DFT results

Calculations on the reaction O-SbCl2* + Se(SiMe3)2 → O-SbCl(Se(SiMe3))* + SiMe3Cl (ligand swap with a co-reactant; following O-H* + SbCl3 → O-SbCl2* + HCl; the grafted Sb is bonded to one O of the surface) on α-cristobalite SiO₂(101) surface with a single-silanol density of 4.9 nm⁻² (surface supercell of 1.63 nm²) with transition-state theory on rev-vdW-DF2//r²SCAN+rVV10 (remark: not checked against measurements; a higher saddle may lie on the way) yield a log10 k_ads→TS (k in s⁻¹) at 100 °C of -3.5, a log10 k_ads→TS (k in s⁻¹) at 200 °C of -0.4, a log10 k_ads→TS (k in s⁻¹) at 300 °C of 1.7 and a log10 k_ads→TS (k in s⁻¹) at 400 °C of 3.2.